DFT results

## Nb2MoSb (Ama2)
r2SCAN results
absorption cross section per unit volume of a small sphere in water from 400 to 700 nm: 9.2 μm²/μm³
absorption cross section per unit volume of a small sphere in water from 700 to 1350 nm: 3.2 μm²/μm³

## Y4Ag3 (I4/mmm)
r2SCAN results
absorption cross section per unit volume of a small sphere in water from 400 to 700 nm: 19 μm²/μm³
absorption cross section per unit volume of a small sphere in water from 700 to 1350 nm: 7.1 μm²/μm³

## YPd2ZnGa2 (P-3m1)
r2SCAN results
absorption cross section per unit volume of a small sphere in water from 400 to 700 nm: 28 μm²/μm³
absorption cross section per unit volume of a small sphere in water from 700 to 1350 nm: 4.9 μm²/μm³

## Mg4RhPt (C2/m)
r2SCAN results
absorption cross section per unit volume of a small sphere in water from 400 to 700 nm: 21 μm²/μm³
absorption cross section per unit volume of a small sphere in water from 700 to 1350 nm: 5.2 μm²/μm³

## BaAg2AuIn (Imm2)
r2SCAN results
absorption cross section per unit volume of a small sphere in water from 400 to 700 nm: 33 μm²/μm³
absorption cross section per unit volume of a small sphere in water from 700 to 1350 nm: 4.3 μm²/μm³

## Y3Mg3CuAgAl (P-6)
r2SCAN results
absorption cross section per unit volume of a small sphere in water from 400 to 700 nm: 25 μm²/μm³
absorption cross section per unit volume of a small sphere in water from 700 to 1350 nm: 5.4 μm²/μm³

## VMoP (Pnma)
r2SCAN results
absorption cross section per unit volume of a small sphere in water from 400 to 700 nm: 12 μm²/μm³
absorption cross section per unit volume of a small sphere in water from 700 to 1350 nm: 3.4 μm²/μm³

## Sr2Rh3Zn (R-3m)
r2SCAN results
absorption cross section per unit volume of a small sphere in water from 400 to 700 nm: 20 μm²/μm³
absorption cross section per unit volume of a small sphere in water from 700 to 1350 nm: 4.4 μm²/μm³

## ZrCoAl (Pnma)
r2SCAN results
absorption cross section per unit volume of a small sphere in water from 400 to 700 nm: 14 μm²/μm³
absorption cross section per unit volume of a small sphere in water from 700 to 1350 nm: 4.0 μm²/μm³

## Sr2Ag2Zn15 (R-3m)
r2SCAN results
absorption cross section per unit volume of a small sphere in water from 400 to 700 nm: 12 μm²/μm³
absorption cross section per unit volume of a small sphere in water from 700 to 1350 nm: 3.1 μm²/μm³

## PdPtZn (Cm)
r2SCAN results
absorption cross section per unit volume of a small sphere in water from 400 to 700 nm: 19 μm²/μm³
absorption cross section per unit volume of a small sphere in water from 700 to 1350 nm: 4.4 μm²/μm³

## La2Ir4Ga3Sn (P-4m2)
r2SCAN results
absorption cross section per unit volume of a small sphere in water from 400 to 700 nm: 15 μm²/μm³
absorption cross section per unit volume of a small sphere in water from 700 to 1350 nm: 4.9 μm²/μm³

## BaIr4Sn6 (I-42m)
r2SCAN results
absorption cross section per unit volume of a small sphere in water from 400 to 700 nm: 8.2 μm²/μm³
absorption cross section per unit volume of a small sphere in water from 700 to 1350 nm: 3.4 μm²/μm³

## NiPdAl2 (P4/mmm)
r2SCAN results
absorption cross section per unit volume of a small sphere in water from 400 to 700 nm: 21 μm²/μm³
absorption cross section per unit volume of a small sphere in water from 700 to 1350 nm: 6.9 μm²/μm³

## CaMgPdGe2 (I-4m2)
r2SCAN results
absorption cross section per unit volume of a small sphere in water from 400 to 700 nm: 16 μm²/μm³
absorption cross section per unit volume of a small sphere in water from 700 to 1350 nm: 10 μm²/μm³

## Ca2Mg2Cu (Ibam)
r2SCAN results
absorption cross section per unit volume of a small sphere in water from 400 to 700 nm: 35 μm²/μm³
absorption cross section per unit volume of a small sphere in water from 700 to 1350 nm: 3.4 μm²/μm³

## ZrRhPtAu (Pmmm)
r2SCAN results
absorption cross section per unit volume of a small sphere in water from 400 to 700 nm: 6.5 μm²/μm³
absorption cross section per unit volume of a small sphere in water from 700 to 1350 nm: 1.5 μm²/μm³

## ScMgMo (P4/nmm)
r2SCAN results
absorption cross section per unit volume of a small sphere in water from 400 to 700 nm: 14 μm²/μm³
absorption cross section per unit volume of a small sphere in water from 700 to 1350 nm: 4.4 μm²/μm³

## Mg2Pd3Al2 (R-3m)
r2SCAN results
absorption cross section per unit volume of a small sphere in water from 400 to 700 nm: 30 μm²/μm³
absorption cross section per unit volume of a small sphere in water from 700 to 1350 nm: 4.0 μm²/μm³

## MgTiIrPt (I-4m2)
r2SCAN results
absorption cross section per unit volume of a small sphere in water from 400 to 700 nm: 12 μm²/μm³
absorption cross section per unit volume of a small sphere in water from 700 to 1350 nm: 4.3 μm²/μm³

## VRu4Ga3 (I4/mmm)
r2SCAN results
absorption cross section per unit volume of a small sphere in water from 400 to 700 nm: 8.9 μm²/μm³
absorption cross section per unit volume of a small sphere in water from 700 to 1350 nm: 4.0 μm²/μm³

## BaAg2Sn2 (I4/mmm)
r2SCAN results
absorption cross section per unit volume of a small sphere in water from 400 to 700 nm: 29 μm²/μm³
absorption cross section per unit volume of a small sphere in water from 700 to 1350 nm: 4.5 μm²/μm³

## La2AuGa7 (P4mm)
r2SCAN results
absorption cross section per unit volume of a small sphere in water from 400 to 700 nm: 12 μm²/μm³
absorption cross section per unit volume of a small sphere in water from 700 to 1350 nm: 4.0 μm²/μm³

## Zr2AgZn16 (R3m)
r2SCAN results
absorption cross section per unit volume of a small sphere in water from 400 to 700 nm: 9.7 μm²/μm³
absorption cross section per unit volume of a small sphere in water from 700 to 1350 nm: 5.0 μm²/μm³

## LaInSnBi (Pmmm)
r²SCAN+rVV10 results
absorption cross section per unit volume of a small sphere in water from 400 to 700 nm: 16 μm²/μm³
absorption cross section per unit volume of a small sphere in water from 700 to 1350 nm: 2.8 μm²/μm³

## Ca4ScTa3N8 (R-3m)
r2SCAN results
absorption cross section per unit volume of a small sphere in water from 400 to 700 nm: 4.2 μm²/μm³
absorption cross section per unit volume of a small sphere in water from 700 to 1350 nm: 25 μm²/μm³

## SrMoNiP2 (I-4m2)
r2SCAN results
absorption cross section per unit volume of a small sphere in water from 400 to 700 nm: 17 μm²/μm³
absorption cross section per unit volume of a small sphere in water from 700 to 1350 nm: 5.8 μm²/μm³

## La2IrSn8 (P4/mmm)
r2SCAN results
absorption cross section per unit volume of a small sphere in water from 400 to 700 nm: 12 μm²/μm³
absorption cross section per unit volume of a small sphere in water from 700 to 1350 nm: 2.9 μm²/μm³

## Ta2WSi6 (C222)
r2SCAN results
absorption cross section per unit volume of a small sphere in water from 400 to 700 nm: 6.3 μm²/μm³
absorption cross section per unit volume of a small sphere in water from 700 to 1350 nm: 3.1 μm²/μm³

## Sc4C2PS (P-6m2)
r2SCAN results
absorption cross section per unit volume of a small sphere in water from 400 to 700 nm: 18 μm²/μm³
absorption cross section per unit volume of a small sphere in water from 700 to 1350 nm: 8.8 μm²/μm³

## ScAlSi (P-62m)
r2SCAN results
absorption cross section per unit volume of a small sphere in water from 400 to 700 nm: 12 μm²/μm³
absorption cross section per unit volume of a small sphere in water from 700 to 1350 nm: 4.1 μm²/μm³

## Ca2Ir5InSi2 (P4/mbm)
r2SCAN results
absorption cross section per unit volume of a small sphere in water from 400 to 700 nm: 20 μm²/μm³
absorption cross section per unit volume of a small sphere in water from 700 to 1350 nm: 4.6 μm²/μm³